Calculated properties

We ran PBE+D3(BJ) on Sn₂RbKO₃ in R3̄m ((0001) plane strained biaxially by +0.8%) and found that its V/N is 23 Å3/atom.
We ran r2SCAN+D3(BJ) on CuF in I4/mmm and found that its mean density of states in a window of roughly ±0.2 eV centred on EF is 0.451 states/eV per atom, its average Fermi velocity is 1.984 10⁵ m/s, its electron spin polarization in an energy window around EF is -62.02 % and its highest spin magnetic moment among all atomic sites is 0.074 μ_B.